{"formula": "alpha-Si₃N₄", "case": "sheared by +5.4% between the [0001] and [11̄00] axes", "xc": "DFT (PBEsol)", "average distance from each atom to its closest neighbor [angstrom]": 1.736, "shortest N–neighbor distance in the first coordination shell [angstrom]": 1.720, "distance from N to its farthest first-shell neighbor [angstrom]": 1.770}
{"formula": "CsRbSiBrI₅", "sg": "Imm2, No. 44", "case": "under biaxial strain of +2.4% in the (001) plane, other dimensions fixed", "xc": "r2SCAN meta-GGA", "average distance from each atom to its closest neighbor [angstrom]": 2.937, "shortest Rb–neighbor distance in the first coordination shell [angstrom]": 4.056, "distance from Rb to its farthest first-shell neighbor [angstrom]": 4.174}
{"formula": "CdSnSiGeO₇", "sg": "P1, No. 1", "case": "under biaxial strain of +2% in the (001) plane, other dimensions fixed", "xc": "DFT (PBE)", "average distance from each atom to its closest neighbor [angstrom]": 1.794, "shortest O–neighbor distance in the first coordination shell [angstrom]": 1.638, "distance from O to its farthest first-shell neighbor [angstrom]": 1.796}
{"formula": "Li2TaNbO6", "sg": "R3", "case": "-2.25% uniaxial strain along [0001], other dimensions held", "xc": "DFT (PBEsol)", "average distance from each atom to its closest neighbor [angstrom]": 1.926, "shortest Nb–neighbor distance in the first coordination shell [angstrom]": 1.898, "distance from Nb to its farthest first-shell neighbor [angstrom]": 2.065}
{"formula": "Li4Sr", "sg": "P63/mmc", "case": "+2.4% uniaxial strain along [0001], other dimensions held", "xc": "DFT (PBE)", "average distance from each atom to its closest neighbor [angstrom]": 3.092, "shortest Sr–neighbor distance in the first coordination shell [angstrom]": 3.685, "distance from Sr to its farthest first-shell neighbor [angstrom]": 4.485}
{"formula": "YGa₃N₄", "sg": "Pc, No. 7", "case": "constrained to the InGa₃N₄ lattice", "xc": "DFT (PBE)", "average distance from each atom to its closest neighbor [angstrom]": 1.969, "mean bond length between the Y site and its 4 nearest neighbours [angstrom]": 2.205}
{"formula": "Sr₂Hg₄CdAl", "sg": "R3̄m, No. 166", "case": "constrained to the Sr₂Hg₄CdIn lattice", "xc": "DFT (PBEsol)", "average distance from each atom to its closest neighbor [angstrom]": 3.194, "mean bond length between the Al site and its 14 nearest neighbours [angstrom]": 3.412}
{"formula": "ordered Si₁.₅Ge₀.₅C", "sg": "Imm2, No. 44", "case": "+1.6% axial strain along [100] at fixed cross-section", "xc": "DFT (PBEsol)", "average distance from each atom to its closest neighbor [angstrom]": 1.990, "shortest C–neighbor distance in the first coordination shell [angstrom]": 1.919, "distance from C to its farthest first-shell neighbor [angstrom]": 1.947}
{"formula": "PbSnSe₂", "sg": "Pmmm, No. 47", "case": "constrained to the PbSnS₂ lattice", "xc": "DFT (PBEsol)", "average distance from each atom to its closest neighbor [angstrom]": 2.912, "mean bond length between the Se site and its 6 nearest neighbours [angstrom]": 2.920}
{"formula": "Ta₂Se₅", "sg": "I4/mmm, No. 139", "case": "constrained to the Ta₂S₅ lattice", "xc": "DFT (PBE)", "average distance from each atom to its closest neighbor [angstrom]": 2.336, "mean bond length between the Se site and its 2 nearest neighbours [angstrom]": 2.350}
{"formula": "ordered Sc₀.₈₇₅In₀.₁₂₅N", "sg": "P2/m, No. 10", "case": "-3.6% axial strain along [001] at fixed cross-section", "xc": "DFT (PBE)", "average distance from each atom to its closest neighbor [angstrom]": 2.222, "shortest N–neighbor distance in the first coordination shell [angstrom]": 2.197, "distance from N to its farthest first-shell neighbor [angstrom]": 2.336}
{"formula": "GeSnS4", "case": "sheet", "xc": "DFT (PBEsol)", "average distance from each atom to its closest neighbor [angstrom]": 2.446, "vertical height h between the lowest and highest atoms [angstrom]": 2.901, "lattice parameter a [angstrom]": 3.518, "b [angstrom]": 6.110, "mean bond length between the Ge site and its 6 nearest neighbours [angstrom]": 2.434}
{"formula": "Fe₇Co₄Ni₃", "sg": "Pm, No. 6", "case": "sheared by +0.75% between the [001] and [010] axes", "xc": "DFT (PBEsol)", "average distance from each atom to its closest neighbor [angstrom]": 2.456, "shortest Ni–neighbor distance in the first coordination shell [angstrom]": 2.458, "distance from Ni to its farthest first-shell neighbor [angstrom]": 2.513}
{"formula": "VWS₂Se₂", "case": "2D sheet, constrained to the NbWS₂Se₂ lattice", "xc": "DFT (PBEsol)", "average distance from each atom to its closest neighbor [angstrom]": 2.405, "vertical height h between the lowest and highest atoms [angstrom]": 3.147, "mean bond length between the V site and its 6 nearest neighbours [angstrom]": 2.438}
{"formula": "NiAs-type CrTe", "sg": "P63/mmc", "case": "+3.6% shear strain between [1-100] and [0001]", "xc": "DFT (PBE)", "average distance from each atom to its closest neighbor [angstrom]": 2.807, "shortest Te–neighbor distance in the first coordination shell [angstrom]": 2.802, "distance from Te to its farthest first-shell neighbor [angstrom]": 2.896}
{"formula": "ordered In₀.₂₅Al₀.₇₅Sb", "sg": "Pmm2, No. 25", "case": "constrained to the GaAl₃Sb₄ lattice", "xc": "r2SCAN meta-GGA", "average distance from each atom to its closest neighbor [angstrom]": 2.671, "mean bond length between the In site and its 5 nearest neighbours [angstrom]": 2.870}
{"formula": "RhMg", "sg": "Pm3̄m, No. 221", "case": "constrained to the RhAl lattice", "xc": "r2SCAN meta-GGA", "average distance from each atom to its closest neighbor [angstrom]": 2.579, "mean bond length between the Mg site and its 8 nearest neighbours [angstrom]": 2.579}
{"formula": "WZrSe4", "sg": "P-6m2", "case": "on the lattice of WMoSe4", "xc": "PBE+D3(BJ)", "average distance from each atom to its closest neighbor [angstrom]": 2.583, "mean bond length between the Zr site and its 6 nearest neighbours [angstrom]": 2.634}
{"formula": "Y₄AgHg₂In", "sg": "R3̄m, No. 166", "case": "sheared by +3.38% between the [0001] and [112̄0] axes", "xc": "r2SCAN meta-GGA", "average distance from each atom to its closest neighbor [angstrom]": 3.145, "shortest Ag–neighbor distance in the first coordination shell [angstrom]": 3.144, "distance from Ag to its farthest first-shell neighbor [angstrom]": 3.215}
{"formula": "WReSe₃Te", "case": "2D sheet", "xc": "DFT (PBE)", "average distance from each atom to its closest neighbor [angstrom]": 2.560, "vertical height h between the lowest and highest atoms [angstrom]": 3.817, "lattice parameter a [angstrom]": 3.313, "b [angstrom]": 5.824, "mean bond length between the Re site and its 6 nearest neighbours [angstrom]": 2.572}
{"formula": "HfTaFe₄", "sg": "P6₃mc, No. 186", "case": "under biaxial strain of +1.5% in the (0001) plane, other dimensions fixed", "xc": "DFT (PBE)", "average distance from each atom to its closest neighbor [angstrom]": 2.578, "shortest Hf–neighbor distance in the first coordination shell [angstrom]": 2.847, "distance from Hf to its farthest first-shell neighbor [angstrom]": 3.011}
{"formula": "PbCdSSe", "sg": "P3m1, No. 156", "case": "+1% axial strain along [112̄0] at fixed cross-section", "xc": "r2SCAN meta-GGA", "average distance from each atom to its closest neighbor [angstrom]": 2.857, "shortest S–neighbor distance in the first coordination shell [angstrom]": 2.750, "distance from S to its farthest first-shell neighbor [angstrom]": 3.077}
{"formula": "ordered Al₀.₂₅In₀.₇₅As", "sg": "P4̄3m, No. 215", "case": "constrained to the AlIn₃P₄ lattice", "xc": "DFT (PBE)", "average distance from each atom to its closest neighbor [angstrom]": 2.471, "mean bond length between the As site and its 4 nearest neighbours [angstrom]": 2.530}
{"formula": "YSc2Ga2N5", "sg": "R3m", "case": "on the lattice of YSc2In2N5", "xc": "DFT (PBE)", "average distance from each atom to its closest neighbor [angstrom]": 2.287, "mean bond length between the Ga site and its 6 nearest neighbours [angstrom]": 2.298}
{"formula": "Ni₂InBi", "sg": "Pmn2₁, No. 31", "case": "under biaxial strain of +4.5% in the (010) plane, other dimensions fixed", "xc": "DFT (PBE)", "average distance from each atom to its closest neighbor [angstrom]": 2.703, "shortest In–neighbor distance in the first coordination shell [angstrom]": 2.669, "distance from In to its farthest first-shell neighbor [angstrom]": 3.005}
{"formula": "Zn₃SeTe₂", "sg": "I4̄m2, No. 119", "case": "+2.4% axial strain along [001] at fixed cross-section", "xc": "DFT (PBEsol)", "average distance from each atom to its closest neighbor [angstrom]": 2.566, "shortest Zn–neighbor distance in the first coordination shell [angstrom]": 2.505, "distance from Zn to its farthest first-shell neighbor [angstrom]": 2.628}
{"formula": "ScRuFe₂O₆", "sg": "R3, No. 146", "case": "sheared by +1.5% between the [0001] and [112̄0] axes", "xc": "DFT (PBEsol)", "average distance from each atom to its closest neighbor [angstrom]": 1.948, "shortest O–neighbor distance in the first coordination shell [angstrom]": 1.897, "distance from O to its farthest first-shell neighbor [angstrom]": 2.184}
{"formula": "NiSi", "sg": "Pmmn", "case": "+2.4% uniaxial strain along [010], other dimensions held", "xc": "DFT (PBEsol)", "average distance from each atom to its closest neighbor [angstrom]": 2.332, "shortest Si–neighbor distance in the first coordination shell [angstrom]": 2.332, "distance from Si to its farthest first-shell neighbor [angstrom]": 2.394}
{"formula": "CoCl₃", "sg": "P3₂12, No. 153", "xc": "rVV10", "average distance from each atom to its closest neighbor [angstrom]": 2.270, "lattice parameter a [angstrom]": 5.794, "mean bond length between the Co site and its 6 nearest neighbours [angstrom]": 2.270}
{"formula": "Bi2TeSe", "sg": "P3m1", "case": "+1.5% uniaxial strain along [11-20], other dimensions held", "xc": "PBE+D3(BJ)", "average distance from each atom to its closest neighbor [angstrom]": 3.016, "shortest Bi–neighbor distance in the first coordination shell [angstrom]": 2.894, "distance from Bi to its farthest first-shell neighbor [angstrom]": 3.405}
{"formula": "Ba₃SrTi₂O₈", "sg": "Amm2, No. 38", "case": "constrained to the Ba₃SrZr₂O₈ lattice", "xc": "r2SCAN meta-GGA", "average distance from each atom to its closest neighbor [angstrom]": 2.224, "mean bond length between the Ti site and its 6 nearest neighbours [angstrom]": 2.045}
{"formula": "MnFeCo3Ni3", "sg": "P-4m2", "case": "+2% biaxial strain in the (001) plane, other dimensions held", "xc": "DFT (PBE)", "average distance from each atom to its closest neighbor [angstrom]": 2.519, "shortest Ni–neighbor distance in the first coordination shell [angstrom]": 2.509, "distance from Ni to its farthest first-shell neighbor [angstrom]": 2.568}